We ran AM05 on Pt substituting for Pd in Mg2PdO4 (Cmmm) (1 in 4) (remark: doubtful: it includes the strain energy of another functional's geometry) and found that its substitution energy is -0.20 eV.